DFT results

1. isolated Cu adatom on Cu(100) with 0.25 ML of Mo substituted into the surface layer: PBEsol (remark: the added element's arrangement is assumed) minimum adatom–Cu distance in the ground-state adsorption geometry 2.38 Å, zad − z_top(clean) at the lowest-energy site 1.45 Å, Bader charge at the most stable site -0.09 e, magnitude of the adatom's Hirshfeld magnetic moment (spin only) at the lowest-energy site 0.06 μB